According to r2SCAN, vacancy-mediated nickel diffusion in ruthenium aluminide (No. 221) (on Ru's site, paired with a vacancy of Ru) (remark: not checked against measurements) has an impurity–vacancy binding energy (positive if attractive) of 0.10 eV.